Q: What does optB86b-vdW on r²SCAN geometries give for Mg at an interstitial site (Mg$_{\mathrm{i}}$) in TaN (space group P$\bar{6}$2m, No. 189) (remark: not checked against measurements; may not be converged with the cell's size)?
A: The solution energy (against bulk Mg) is 9.32 eV.

Q: What does HSE06 on r²SCAN geometries give for an extra cobalt atom in a bond-switched, ordinary-density glassy SiO$_{2}$ model (charge state 0, averaged over the lowest-energy site in each cell) (remark: not checked against measurements; the glass is a bond-switching model)?
A: The solution energy (against a free Co atom) is -0.36 eV.